First-principles data

| crystal | symmetry | system | theory | remark | result |
|---|---|---|---|---|---|
| cubic MnZn3 | Pm-3m | - | BLYP | not the ground state | magnetic moment per atom 0.7 μB/atom |
| monoclinic FeKSe2 | C2/c | (001) in-plane biaxial strain of -1% | SevenNet-l3i5 (machine-learned potential) | - | strain energy 0.536 meV/atom; ⟨σ_∥⟩ (tension positive) -0.318 GPa |
| tetragonal CdGeO2 | P4mm | at 1 GPa | mBJ | - | effective mass of electrons 0.52 m_0 |
| Ge6SSe2Te3 | C2 | - | PBE | - | cell parameter a 7.089 Å; lattice parameter b 12.95 Å; unit-cell edge length c 7.102 Å; crystal density 5.487 g/cm3; mean NN distance 2.668 Å; cell angle beta (conventional cell) 110.5 degrees |